- ScAlN2 (space group P4/mmm), (110) surface, 6.5 Å film: DFT-PBEsol (remark: doubtful: it includes the strain energy of another functional's geometry) surface energy 1.2 J/m2
- 3C-AlN(110) surface, slab thickness = 6.2 Å: DFT-PBE (remark: doubtful: it includes the strain energy of another functional's geometry) surface energy 2.3 J/m2
- NiCoSi₂(001) surface (space group #4), slab thickness = 4.4 Å: PET-OMat-S (machine-learned potential) surface energy 1.3 J/m2
- AlBNSb(11-20) surface (space group #156), slab thickness = 3.4 Å: vdW-DF-cx (remark: doubtful: it includes the strain energy of another functional's geometry) surface energy 0.5 J/m2
- InGaMgO4 (space group R3m), (11-20) surface, 8.4 Å film: DFT-r2SCAN surface energy 1.4 J/m2
- NiCo₅(001) surface (space group #10), slab thickness = 12.0 Å: MEAM (force field) surface energy 1.8 J/m2
- ordered Mg₀.₂Cd₀.₆Zn₀.₂Te(11-20) surface (space group #160), slab thickness = 4.5 Å: PBEsol+D3(BJ) (remark: doubtful: it includes the strain energy of another functional's geometry) surface energy 0.5 J/m2
- HfGeO₄(001) surface (space group #13), slab thickness = 7.4 Å: DFT-PBEsol surface energy 1.2 J/m2
- rutile TiO2 (space group P42/mnm), (110) surface, 13.0 Å film: r²SCAN+rVV10 surface energy 0.8 J/m2; vs experiment: TiO2 (rutile, P42/mnm): mean surface energy = 2.2 J/m² (surface enthalpy)
- Ta₃Ge₄Si₂(001) surface (space group #5), slab thickness = 20.0 Å: optB86b-vdW (remark: doubtful: it includes the strain energy of another functional's geometry) surface energy 2.3 J/m2
- ordered In₀.₂₅Ga₀.₇₅As₀.₇₅Sb₀.₂₅(010) surface (space group #8), slab thickness = 10.4 Å: DFT-PBEsol surface energy 0.6 J/m2
- Mo₂W(001) surface (space group #69), slab thickness = 20.0 Å: SevenNet-0 (machine-learned potential) surface energy 2.5 J/m2
- Pd2SiGe (space group P21), (001) surface, 16.1 Å film: DFT-r2SCAN (remark: doubtful: it includes the strain energy of another functional's geometry) surface energy 0.8 J/m2
- Al₂Ga(001) surface (space group #71), slab thickness = 13.0 Å: PET-OMAD-S (machine-learned potential) surface energy 1.0 J/m2
- SnZrS₄(110) surface (space group #74), slab thickness = 10.2 Å: DFT-PBE (remark: doubtful: it includes the strain energy of another functional's geometry) surface energy 0.3 J/m2
- E-phase NiTiSi(010) surface, slab thickness = 5.4 Å: DFT-PBEsol surface energy 2.8 J/m2
- layered alpha-AlLiO₂(11-20) surface, slab thickness = 14.0 Å: AM05 (remark: doubtful: it includes the strain energy of another functional's geometry) surface energy 2.1 J/m2
- WZrC₂(11-20) surface (space group #187), slab thickness = 9.3 Å: DFT-PBE (remark: doubtful: it includes the strain energy of another functional's geometry) surface energy 3.2 J/m2
- gamma-Ni(001) surface, slab thickness = 8.7 Å: SevenNet-l3i5 (machine-learned potential) surface energy 2.3 J/m2; vs experiment: Ni (Fm-3m): mean surface energy = 1.9 J/m² (at high temperature, weighted wire creep)
- CdMn3Te4 (space group P-3m1), (10-10) surface, 7.3 Å film: DFT-r2SCAN (remark: not the ground state; doubtful: it includes the strain energy of another functional's geometry) surface energy 0.4 J/m2
- beta-MoSi2 (space group P6222), (0001) surface, 6.6 Å film: PET-MAD-S 1.6 (machine-learned potential) surface energy 2.0 J/m2
- ordered NiGe₀.₅Si₀.₅(110) surface (space group #25), slab thickness = 9.0 Å: DFT-PBE (remark: doubtful: it includes the strain energy of another functional's geometry) surface energy 0.8 J/m2
- Ni₂Pd(001) surface (space group #15), slab thickness = 8.4 Å: PET-OMat-S (machine-learned potential) surface energy 1.6 J/m2
- SnPdAuAg(100) surface (space group #31), slab thickness = 9.4 Å: PET-OMat-S (machine-learned potential) surface energy 0.6 J/m2